First-principles data

Experiment gives SnO2 (P42/mnm) an electron affinity of 4.5 eV.
Q: What does PBEsol give for the (100) surface of rutile SnO2 (P42/mnm) (11.9 Å film)?
A: The E_vac − E_CBM is 6.61 eV.

Q: What does HSEsol give for the (110) face of tetragonal zircon BiVO4 (5.2 Å thick film)?
A: The E_vac − E_CBM is 4.16 eV.